DFT results

A substitutional manganese atom (Mn_Cu) in cubic Cu (space group Fm-3m) was studied in GGA-PBEsol, where its on-site magnetic moment of the Mn point defect, component along the net moment of the supercell equals 3.46 Bohr magnetons.